DFT results

compound	space group	case	theory	result
SnGeSi2Se8	Pmmm	-	PBEsol	density of states within about 0.4 eV of the Fermi level 0.421 states/eV per atom
SnSi₅Ge₅C	Pm	+1% [100] uniaxial strain	PBEsol	density of states within about 0.4 eV of the Fermi level 0.123 states/eV per atom; energy relative to the unstrained cell 0.703 meV/atom; uniaxial stress, positive in tension 1.056 GPa